crystal & method & remark & diffusion barrier of the Cl interstitial or interstitialcy along [001] [eV] & diffusion barrier of the Cl interstitial or interstitialcy along [1-30] [eV] \\
\hline
Cl diffusion along the Σ5 (310)[001] symmetric tilt grain boundary in bcc Mo & RPBE & the same calculation in r2SCAN missed its lab check & 0.87 & 0.87 \\